Formula, Symmetry, Method, Plasma frequency [eV], rms electron group velocity at EF [×10⁵ m/s], ρ0λ product [×10⁻¹⁶ Ω m²], Minimum unscreened plasma frequency [eV], Maximum plasma frequency [eV], ρλ product along the best axis [×10⁻¹⁶ Ω m²]
Ca3Zn4Al7, "C2/m, No. 12", DFT (r2SCAN), 4.40, 6.60, 17.8, 3.75, 5.11, 13.8